DFT results

rhombohedral AgNiCo3Nb in R3m, under 2 GPa
functional: DFT-r2SCAN
change in volume: -1.017 %

monoclinic Pt4Pd in C2/m, under 12 GPa
functional: LAK
density of states within about 0.2 eV of the Fermi level: 1.671 states/eV per atom

CsPH in C2/m, on the lattice of CsAsH
functional: DFT-PBEsol
elastic Debye temperature: 127.0 K

monoclinic C6BrI2N3O6 in C2
functional: HISS+SOC
calculated band gap: 3.42 eV

SrPtIn in Pnma
functional: vdW-DF-cx
formation energy: -0.80 eV/atom

infinite-layer CuSrO2 in P4/mmm
functional: SevenNet-0 (machine-learned potential)
volume: 13.6 Å³/atom

trigonal IrZnF6 in P-31c
functional: HISS
remark: doubtful
calculated band gap: 3.22 eV

cubic TlRhVLi in F-43m
functional: EV93
calculated smallest direct gap: 0.627 eV

infinite-layer NiGdO2, under 8 GPa
functional: PBEsol+U
calculated band gap: 0.00 eV

A15 triniobium tin, +1% equibiaxial strain in (001)
functional: LDA (VWN)
density of states within about 0.2 eV of the Fermi level: 1.384 states/eV per atom

tetragonal AlGaSc2N4 in I-4, uniaxial [110] strain of +3%
functional: DFT-HSE06
calculated smallest direct gap: 4.173 eV

niobium disulfide, two-dimensional (2D) nanosheet, uniaxial strain ε_yy = +1%, y in-plane and ⊥ shortest lattice vector
functional: WC
lowest optical phonon at the zone centre (negative if imaginary): 212.7 cm⁻¹